Computed values

K2MnH5 in P4/mmm / HSE06 / theoretical band gap: 2.01 eV
LiTlMoBr$_{6}$ in No. 147 / HSE06 / theoretical band gap: 0.88 eV
TiTaW$_{6}$ in No. 123 / r²SCAN / theoretical band gap: 0.00 eV
MnTaTe$_{5}$ in No. 63 / HSE06 / theoretical band gap: 0.00 eV